First-principles data

monoclinic In$_{4}$Au$_{5}$Co (Cm, No. 8) was studied in PBEsol+DMFT, where its theoretical band gap equals 0.0 eV.